Computed values

1. CaZrN2(10-14) (R-3m, rhombohedral): r2SCAN+rVV10 ionization potential (IP) 3.50 eV
2. Si3As4(100) (P-43m, cubic): r2SCAN+rVV10 ionization potential (IP) 5.16 eV